Calculated properties

## Yb2InGe2 (space group #127), substitutional cadmium on the indium site (Cd_In), 1-in-6 replacement
r2SCAN results
unit-cell parameter a: 7.276 Å
unit-cell edge length c: 4.269 Å
doped-site bond distance d_avg, averaged over the 4 nearest neighbours: 2.867 Å
per-atom volume change ΔV/V0: -0.092 %

## CrIr4, film with its surfaces parallel to the (110) planes, thickness ≈ 8 Å, indexed as {210} in the underlying cubic cell, Au substituted for the outermost Ir
SCAN+rVV10 results
calculated bandgap: 0.00 eV

## open-framework Si (Si24), substitutional tellurium (Te_Si) (site 2 of 3), 1-in-36 replacement
PBEsol results
remark: doubtful
cell spin magnetic moment: 0.179 Bohr magnetons
maximum spin magnetic moment on a single atom: 0.019 Bohr magnetons

## Zr3N2 (space group Immm), (010) surface, 9.0 Å film
r2SCAN+SOC results
surface energy: 1.64 J/m^2

## CdZn2Se3 (space group #156), (11-20) surface plane, 6.1 Å thick film
PBE0@PBE results
E_vac − E_CBM: 3.35 eV

## CuBiS2 (space group #166), (11-20) surface plane, 10.4 Å thick film
r2SCAN results
calculated bandgap: 0.75 eV
experiment: bulk CuBiS2 (Pnma): band gap = 1.65 eV (approximate value)

## wurtzite-stannite Cu2CdSiS4, substitutional calcium on the copper site (Ca_Cu), 1-in-8 replacement
HSE06 results
remark: doubtful: it includes the strain energy of another functional's geometry
substitution energy: -0.73 eV

## MnRhCl6 (space group #5), free-standing 2D crystal, 1L
HSE06 results
calculated bandgap: 1.41 eV

## AsOF (space group #33), substitutional tin on the arsenic site (Sn_As), 1-in-8 replacement
r2SCAN+D3(BJ) results
cell spin magnetic moment: 1 Bohr magnetons
maximum spin magnetic moment on a single atom: 0.154 Bohr magnetons

## Sc2LiAgSe4 (space group #46)
MGGAC results
calculated bandgap: 1.20 eV

## TiPd5Cu2 (space group #139), (100) surface plane, 9.8 Å thick film
r2SCAN results
surface energy: 1.83 J/m^2

## Ca4PdN2 (space group #63), substitutional strontium on the calcium site (Sr_Ca) (4-fold site), 1-in-16 replacement
HSE06 results
unit-cell parameter a: 3.720 Å
unit cell dimension b: 12.21 Å
unit-cell edge length c: 12.34 Å
doped-site bond distance d_avg, averaged over the 4 nearest neighbours: 2.704 Å
per-atom volume change ΔV/V0: 1.390 %

## WTi3O8 (space group #25), neutral oxygen vacancy (V_O) (site 1 of 6), vs. pure elements, 24 atoms/cell
r2SCAN+rVV10 results
remark: doubtful: it includes the strain energy of another functional's geometry
energy of formation: 3.65 eV

## antifluorite Mg2C, (111) surface plane, 18.8 Å thick film
HSE06 results
E_vac − E_CBM: 1.75 eV

## Ti3InN (space group #12), (010) surface plane, 4.1 Å thick film
r2SCAN+SOC results
remark: doubtful: it includes the strain energy of another functional's geometry
surface energy: 1.70 J/m^2

## ZrGeSSe3 (space group #36), free-standing 2D crystal, layer count 2
rVV10 results
calculated bandgap: 0.85 eV

## AgTlO2 (space group R-3m), (11-20) surface, 3.4 Å film
LDA results
surface energy: 0.68 J/m^2

## Pb6SSe4Te (space group #1), neutral lead self-interstitial (Pb_i), 36-atom simulation cell
HISS results
calculated largest gap near EF: 0.490 eV
calculated gap between the highest occupied and lowest unoccupied levels: 0.490 eV

## LiTaO3 (space group #2), substitutional sulfur on the oxygen site (S_O) (site 2 of 3), 1-in-18 replacement
PBEsol results
calculated largest gap near EF: 3.430 eV
calculated gap between the highest occupied and lowest unoccupied levels: 3.430 eV
experiment: undoped LiTaO3 (R3c): band gap = 4.7 eV

## Pt11Al5 (space group #10), substitutional iridium on the platinum site (Ir_Pt) (site 1 of 7), 1-in-22 replacement
r2SCAN results
density of states within about 0.4 eV of the Fermi energy: 0.354 states/eV per atom

## CrSn4Se8 (space group #166), neutral interstitial boron (B_i), 26-atom simulation cell
HSE12s results
cell spin magnetic moment: 6.813 Bohr magnetons
maximum spin magnetic moment on a single atom: 3.488 Bohr magnetons

## AuSn2Sb (space group #166), (11-20) surface plane, 6.3 Å thick film
LDA results
vacuum work function: 4.38 eV

## ScAgF4 (space group #14), (010) surface plane, 7.8 Å thick film
PBEsol results
calculated Eg (direct): 2.553 eV

## Ta5W4Zn (space group P4/mmm), (101) surface, 6.3 Å film
PBEsol results
density of states within about 0.2 eV of the Fermi energy: 1.063 states/eV per atom